gas-phase ion-pair formation e⁻ + SnMe(OMe) → Sn(OMe)⁺ + CH3⁻ + e⁻; r2SCAN-D4//ωB97X-D3(BJ) (remark: not checked against measurements); thermodynamic threshold energy at 0 K 8.90 eV
the gas-phase dissociative electron attachment e⁻ + AcOMe → CH3OC(O)CH2 + H⁻, parent molecule: methyl acetate; ωB97M-V//ωB97X-D3(BJ) (remark: not checked against measurements); thermodynamic threshold energy at 0 K 3.42 eV
gas-phase dissociative ionization e⁻ + GaMe2(PH3) → GaMe2⁺ + PH3 + 2 e⁻; r2SCAN-D4//ωB97X-D3(BJ) (remark: not checked against measurements); thermodynamic threshold energy at 0 K 6.40 eV
gas-phase EI fragmentation pathway ScOF + e⁻ → ScF + O⁺ + 2e⁻; ωB97M-V//ωB97X-D3(BJ) (remark: not checked against measurements; spin-contaminated); thermodynamic threshold energy at 0 K 20.36 eV
the gas-phase dissociative ionization e⁻ + SiOI2 → SiOI + I⁺ + 2 e⁻; CCSD(T)//ωB97X-D3(BJ) (remark: not checked against measurements); thermodynamic threshold energy at 0 K 12.90 eV
gas-phase negative ion formation via e⁻ + S(O)H₂ → S(O)H⁻ + H; B2GP-PLYP-D3(BJ)//ωB97X-D3(BJ) (remark: not checked against measurements); thermodynamic threshold energy at 0 K 1.12 eV
dissociative ionization of gas-phase Ga(O)H by electron impact to give GaH⁺ + O + 2e⁻; PBE0-D3(BJ)//ωB97X-D3(BJ) (remark: not checked against measurements); thermodynamic threshold energy at 0 K 12.56 eV
gas-phase dissociative electron attachment e⁻ + CpH → Cp⁻ + H, parent molecule: cyclopentadiene; CCSD(T)//ωB97X-D3(BJ) (remark: not checked against measurements); thermodynamic threshold energy at 0 K 1.67 eV
gas-phase negative ion formation via e⁻ + GeOCl₂ → GeCl₂⁻ + O; PBE0-D3(BJ)//ωB97X-D3(BJ) (remark: not checked against measurements); thermodynamic threshold energy at 0 K 1.71 eV
gas-phase dissociative electron attachment e⁻ + AlH2(SMe) → AlH(SMe)⁻ + H; CCSD(T)//ωB97X-D3(BJ) (remark: not checked against measurements); thermodynamic threshold energy at 0 K 2.01 eV
ion-pair production in the gas phase (e + SeO₂F → SeOF⁺ + O⁻ + e); r2SCAN-D4//ωB97X-D3(BJ) (remark: not checked against measurements); thermodynamic threshold energy at 0 K 11.18 eV
gas-phase dissociative ionization e⁻ + SiH2(NMe3) → SiH2⁺ + NMe3 + 2 e⁻; r2SCAN-D4//ωB97X-D3(BJ) (remark: not checked against measurements); thermodynamic threshold energy at 0 K 10.36 eV
dissociative ionization of gas-phase TaCl₄(OCH₂CF₃) by electron impact to give TaCl₃(OCH₂CF₃)⁺ + Cl + 2e⁻; ωB97M-V//ωB97X-D3(BJ) (remark: not checked against measurements); thermodynamic threshold energy at 0 K 10.54 eV
the gas-phase dissociative electron attachment e⁻ + InMe2(SiH3) → InMe2⁻ + SiH3; CCSD(T)//ωB97X-D3(BJ) (remark: not checked against measurements); thermodynamic threshold energy at 0 K 1.34 eV
gas-phase dissociative ionization e⁻ + LaCp2 → LaCp + Cp⁺ + 2 e⁻; ωB97M-V//ωB97X-D3(BJ) (remark: not checked against measurements; a ground state's spin is unsure; spin-contaminated); thermodynamic threshold energy at 0 K 12.57 eV
the gas-phase ion-pair formation e⁻ + WCl5(NEtMe) → WCl4(NEtMe)⁺ + Cl⁻ + e⁻; ωB97M-V//ωB97X-D3(BJ) (remark: not checked against measurements); thermodynamic threshold energy at 0 K 6.29 eV
gas-phase negative ion formation via e⁻ + C₂F₅COF → CF₃CFCFO⁻ + F, parent molecule: pentafluoropropionyl fluoride; ωB97M-V//ωB97X-D3(BJ) (remark: not checked against measurements); thermodynamic threshold energy at 0 K 1.56 eV
gas-phase dissociative ionization e⁻ + AlMe(NH3) → AlMe + NH3⁺ + 2 e⁻; PBE0-D3(BJ)//ωB97X-D3(BJ) (remark: not checked against measurements); thermodynamic threshold energy at 0 K 10.48 eV
gas-phase dissociative ionization e⁻ + RhCp(NMe3) → RhCp + NMe3⁺ + 2 e⁻; r2SCAN-D4//ωB97X-D3(BJ) (remark: not checked against measurements); thermodynamic threshold energy at 0 K 8.77 eV
gas-phase ion-pair formation e⁻ + Ni(CO)(CNMe) → Ni(CO)⁺ + CNMe⁻ (as loosely held pieces) + e⁻, CNMe: methyl isocyanide; r2SCAN-D4//ωB97X-D3(BJ) (remark: not checked against measurements; the double hybrid and the other functionals disagree); thermodynamic threshold energy at 0 K 10.49 eV
ion-pair production in the gas phase (e + RhClBr₂ → RhClBr⁺ + Br⁻ + e); CCSD(T)//ωB97X-D3(BJ) (remark: not checked against measurements; a ground state's spin is unsure); thermodynamic threshold energy at 0 K 8.29 eV
dissociative ionization of gas-phase TeH(SiH₃) by electron impact to give Te(SiH₃)⁺ + H + 2e⁻; r2SCAN-D4//ωB97X-D3(BJ) (remark: not checked against measurements); thermodynamic threshold energy at 0 K 11.20 eV
gas-phase dissociative electron attachment e⁻ + GaHEt2 → GaHEt⁻ + C2H5; ωB97M-V//ωB97X-D3(BJ) (remark: not checked against measurements); thermodynamic threshold energy at 0 K 1.90 eV
gas-phase dissociative ionization e⁻ + AsH2(SiMe3) → AsH2⁺ + SiMe3 + 2 e⁻; B2GP-PLYP-D3(BJ)//ωB97X-D3(BJ) (remark: not checked against measurements); thermodynamic threshold energy at 0 K 12.29 eV